First-principles data

TbNiGe$_3$ (131) surface (space group Cmmm, no. 65)
functional: RPBE
remark: on (131), next to Ni
dissociative adsorption barrier of gas-phase CH$_4$ (RPBE): 1.421 eV
RPBE transition-state energy for CH$_4$ dissociation: 1.42 eV

pyrochlore neodymium iridate (111) surface
functional: RPBE
remark: on the first side of (111), C next to Ir, H to Ir and O
dissociative adsorption barrier of gas-phase CH$_4$ (RPBE): 0.965 eV
RPBE transition-state energy for CH$_4$ dissociation: 0.96 eV